Pb₂Sn₂SeSTe₂ (No. 6), +0.5% biaxial strain in the (001) plane | PBE (remark: doubtful: the gap is so narrow that the bands may be inverted) | hole eff. mass (directional harmonic avg.) 0.109 m₀
NaLaZr2O6 (I-42m) | RPBE | hole eff. mass (directional harmonic avg.) 1.281 m₀